DFT results

PBEsol on r2SCAN geometries predicts that solute Y atoms in Ru2Al3 [I4/mmm] (chemical-potential range limited by precipitation of the pure elements or by vacancies forming spontaneously, without other compounds as competing phases) (remark: the same calculation in r2SCAN missed its lab check; this route is in doubt) has an equilibrium Ea for Ru-vacancy-assisted diffusion from the ground-state site, Ru-rich of 7.10 eV, an equilibrium activation energy Q for diffusion via Al vacancies in the Ru-rich limit, measured from its lowest-energy site of 3.29 eV, an equilibrium activation energy Q for diffusion via Ru vacancies in the Al-rich limit, measured from its lowest-energy site of 3.20 eV and an equilibrium Ea for Al-vacancy-assisted diffusion from the ground-state site, Al-rich of 4.98 eV.
r2SCAN on HSE06 geometries predicts that the H_i–Sn_Ga complex in wurtzite gallium nitride [P6_3mc] (charge +1, spin 1/2, about Cs symmetry, nucleus: Sn with 3 N at 2.07 to 2.08 Å, part of the defect and with the most spin) (remark: this charge is never the stable one; the isotropic part lacks core polarization) has a ¹¹⁹Sn isotropic hyperfine parameter of -11559 MHz and a ¹¹⁹Sn dipolar hyperfine coupling T (A∥ = a_iso + 2T) of -285 MHz.
DFT (r2SCAN) predicts that an ordered alloy with Se substituting for 1 of 16 Ge atoms in germanium [Fd-3m] (F-43m Ge15Se cell, zero net charge, [111] tensile loading, transverse and shear stresses relaxed) has a separation of the germanium–selenium neighbours most extended by the load at 12.5% applied tensile strain of 3.103 Å, a separation of the germanium–selenium neighbours most extended by the load at 15% applied tensile strain of 3.243 Å, a separation of the germanium–selenium neighbours most extended by the load at 16.2% applied tensile strain of 3.322 Å, a separation of the germanium–selenium neighbours most extended by the load at 17.5% applied tensile strain of 3.408 Å, a separation of the germanium–selenium neighbours most extended by the load at 20% applied tensile strain of 3.606 Å and a separation of the germanium–selenium neighbours most extended by the load at 22.5% applied tensile strain of 3.867 Å.
LAK on r2SCAN geometries gives a Ga atom (bonded to 6 O; 3.80 Å from the defect) at an O vacancy holding one H (charge +1; as H on metal; the missing O was bonded to 3 Ga; nearest metals Ga at 2.0 Å, Ga at 2.0 Å, Ga at 2.2 Å, Ga at 3.1 Å and Ga at 3.3 Å) in amorphous-phase Ga2O3 (remark: such values missed their lab check; a learned potential made the glass; the sign means little, as η is near 1) a ⁷¹Ga quadrupole coupling C_Q (eQV_zz/h) of 7.5 MHz.
PBEsol ΔSCF on r2SCAN geometries predicts that the Si_Al–C_Al complex in α-alumina (charge 0, atom: Si with 6 O at 1.76 to 1.87 Å, part of the defect) (remark: such values missed their lab check; the frozen core may make Si's shifts 10 to 20% too large) has a Si 2p BE shift referenced to the silicon-on-aluminum defect with charge +1 of -0.91 eV.
optB88-vdW//rev-vdW-DF2 gives CH2CCH* → CH2* + CHC* on Al-terminated NiAl(100) (remark: not checked against measurements) a ΔE_rxn (species adsorbed separately) of 0.20 eV.
rev-vdW-DF2 predicts that the band of the Si-H stretch of SiH bonded to Ge and two Si (one mode per cell) at the reacting site after the step SiHCl3(g) → SiHCl2* + Cl* (at two bonded surface atoms (bare Ge and bare Ge)) on otherwise hydrogen-covered silicon (110) face (in-plane cell area of 1.3 nm²) (remark: not checked against measurements; the product may have lower forms) has an IR intensity per cell from the dynamic dipole normal to the surface of 3.2 km/mol.
DFT (r2SCAN) predicts that Ga on In's site next to a vacancy of In in bixbyite In2O3 [Ia-3] (on the In site with 6 O neighbours at a mean 2.19 Å and the In site with 6 O neighbours at a mean 2.19 Å, net spin 0 μB at charge -1 and 1 μB at charge -2, in a metastable form at charge -1) (remark: a lower electronic state was found; one charge is never the lowest (negative U); one vibration describes it poorly; such barriers missed their lab check, and real ones can be far lower) has a classical barrier to electron trapping by the defect in charge state -1, from configuration-coordinate curves of 0.72 eV.
transition-state theory on r2SCAN+rVV10 gives the reaction TiCl4 → TiCl3* + Cl* (dissociative adsorption) on clean (111) surface of Ir (A = 1.02 nm² per surface cell) (remark: this method missed its lab check on barriers; a lower path may exist) a lg(k/s⁻¹), adsorbed state → TS, at 100 °C of 8.5, a lg(k/s⁻¹), adsorbed state → TS, at 200 °C of 9.4, a lg(k/s⁻¹), adsorbed state → TS, at 300 °C of 10.1 and a lg(k/s⁻¹), adsorbed state → TS, at 400 °C of 10.5.
hybrid DFT (HSE06) gives O on N's site next to Si on B's site in h-BN [P63/mmc] (at the measured lattice, charge +1, spin 1/2, about Cs symmetry, nucleus: N with 2 B at 1.43 to 1.44 Å and 1 Si at 1.68 Å, 1.68 Å from the atom with the most spin, mean of 2 alike) a ¹⁴N isotropic hyperfine coupling constant of 18.2 MHz, a ¹⁴N anisotropic hyperfine constant b (A∥ = a + 2b) of 3.78 MHz, a quadrupolar coupling constant CQ for nitrogen-14 of -1.30 MHz, an EFG asymmetry parameter η of 0.30, a Voronoi spin population of the atom of 0.065 electrons and a site-projected net spin of s character (PAW sphere) of 0.007 electrons.
DFT (r2SCAN) predicts that an O atom (bonded to 3 In; 2.13 Å from the defect) at interstitial H (charge +1; as a hydroxyl; nearest metals In at 2.5 Å, In at 2.5 Å, In at 2.6 Å, In at 3.1 Å and Ga at 3.3 Å) in a-In–Ga–Zn–O with cation ratio In:Ga:Zn = 3:2:1 (remark: such values missed their lab check; a learned potential made the glass) has a ¹⁷O C_Q of -5.05 MHz and an EFG asymmetry parameter η of 0.81.
DFT-PBEsol predicts that diffusion of the pair of substitutional C and a vacancy on N sites along the (11-21) twin boundary in WC-type TaN (remark: not checked against measurements) has an energy barrier to migration along [1-100] of 3.76 eV, an energy barrier to migration along [11-2-6] of 4.32 eV, a lowest-direction migration energy relative to bulk of -0.32 eV and a migration barrier in the easiest direction minus the bulk's, plus the segregation energy of -1.78 eV.
HSE06-D3(BJ)//r2SCAN+rVV10 predicts that the reaction O-H* + AlEt3 → O-AlEt2* + C2H6 (first ligand exchange) on hydroxylated m-ZrO2(-111) (4.5 bridging OH nm⁻²) (in-plane supercell area of 1.33 nm²) (remark: not checked against measurements; includes a rearrangement of the surface) has a reactant Ead (negative for exothermic adsorption) of -2.40 eV.
r2SCAN molecular dynamics predicts that one impact of a neutral 15 eV Ar atom on adsorbate-free Si0.5Ge0.5(100) with p(2×2) dimer buckling (normal incidence, impact parameters 0.80 Å to top-layer Ge and 1.81 Å to Ge at depth 1.5 Å, slab at 0 K, depth measured from the topmost host atom, positive inward) (remark: one trajectory, not a mean) has a distance between the projectile and the closest atom at time 51.5 fs of 2.56 Å, a distance between the projectile and the closest atom at time 64.9 fs of 3.20 Å, a distance between the projectile and the closest atom at time 91.4 fs of 2.63 Å, a distance between the projectile and the closest atom at time 123.9 fs of 2.24 Å, a distance between the projectile and the closest atom at time 174.9 fs of 3.18 Å and a distance between the projectile and the closest atom at time 204.9 fs of 3.98 Å.
HSE06+D3(BJ)//r2SCAN+rVV10 gives a 6-atom Sb cluster on bare rutile TiO2(110) (unreacted with the surface) (remark: the same calculation in r2SCAN+rVV10 missed its lab check; depends on the slab's thickness) an energy of the heaped or upright form relative to the flat-lying form of -0.76 eV.
TASK gives an In vacancy near the interface of HfO2 on In-terminated InAs(001) (3.5 Å into the InAs from interface 2, the lower cation-terminated (001) face of InAs against HfO2, at a site bonded to 4 As) (remark: one site in one model; a metastable level in HSE06; a nearby site is lower; a lower state of another sort isn't counted; the same calculation in HSE06 missed its lab check) a defect transition level (-2/-3) above EV of InAs of 0.26 eV.